First-principles data

Crystal	Space group	Functional	Result
CaZrGe$_{2}$O$_{7}$	#5	r²SCAN	ΔE$_{f}$ -2.7 eV/atom
CaBi$_{2}$	#63	r2SCAN+rVV10	average Ca vibrational frequency ω$_{av}$ 140 cm⁻¹; average Bi vibrational frequency ω$_{av}$ 65 cm⁻¹